Computed values

crystal & space group & system & theory & remark & result \\
\hline
AgGaSTe & No. 46 & under 4.5 GPa pressure & TASK & - & m$_{h}$* (harmonic average over directions) 0.655 m₀ \\
SnO & No. 31 & under biaxial strain of -0.5% in the (100) plane & r²SCAN+D3(BJ) & - & m$_{h}$* (harmonic average over directions) 0.725 m₀ \\
Zn$_{5}$CdS$_{2}$Se$_{4}$ & No. 1 & - & mBJ & - & m$_{h}$* (harmonic average over directions) 0.454 m₀ \\
SnGe$_{2}$O$_{6}$ & No. 162 & - & r²SCAN & doubtful: two programs disagree under PBEsol & m$_{h}$* (harmonic average over directions) 2.496 m₀ \\
C$_{5}$H$_{12}$Cl$_{2}$N$_{2}$Pd & No. 19 & under 3 GPa pressure & r²SCAN & doubtful & m$_{h}$* (harmonic average over directions) 4.594 m₀ \\
HP1-SiS2 & P21/c & +1.2% shear strain between [010] and [100] & BLYP+D3 & - & m$_{h}$* (harmonic average over directions) 1.621 m₀; strain energy 0.164 meV/atom; shearing stress 0.184 GPa \\
C$_{2}$N$_{2}$O$_{2}$Se & No. 62 & under 1 GPa pressure & HSE06+D3(BJ) & doubtful & m$_{h}$* (harmonic average over directions) 4.694 m₀ \\
LiTaS3 & Pnma & +3% biaxial strain in the (010) plane & AM05 & - & m$_{h}$* (harmonic average over directions) 1.472 m₀ \\